Calculated properties

Formula; Symmetry; Theory; Cell parameter a [angstrom]; Lattice parameter c [angstrom]; Density ρ [g/cm³]; Nearest-neighbor distance averaged over all atoms [angstrom]; Minimum distance between any two atoms [angstrom]
TaNbSe8; P422; DFT-PBEsol; 5.885; 6.362; 6.825; 2.559; 2.534